crystal & symmetry & case & theory & result \\
\hline
ordered Ge₁.₅Si₁.₅N₄ & P-6 & Bi atom occupying a Ge lattice site (BiGe), 1 out of 6 & r²SCAN+rVV10 & maximum site-projected spin moment 0.217 Bohr magnetons \\
ZrTi2SnS8 & P2 & - & rev-vdW-DF2 & ΔEf -1.2 eV per atom \\